At the r²SCAN level, Mn4SbTe3 (No. 215) shows a calculated E_gap of 0.00 eV.
According to r²SCAN+rVV10, Cu2SiS3 (No. 36) has a mass per unit volume of 4.03 g/cm³, a formation energy with respect to competing phases of 6 meV atom⁻¹ and a cohesive energy per atom of 4.27 eV per atom. In experiments on it, the density is 3.81 g/cm³ (high-temperature form).
At the r²SCAN level, La2CoGeO6 (P21/c) shows a V/N of 11.9 Å³/atom.
At the HSE level, PdBiO2I (No. 63) shows an E_f of -0.66 eV per atom.
According to r²SCAN+U, CaMnCl4 (Fdd2) has a V/N of 25.3 Å³/atom.
According to r²SCAN, CoSr2B2O7 (No. 113) has a net spin moment of 0.00 μB per atom.
According to r²SCAN+rVV10, AlCsS2 (No. 15) has an E_f of -1.56 eV per atom.
At the r²SCAN level, SmAgSb2 (P4/nmm) shows a V/N of 25.3 Å³/atom.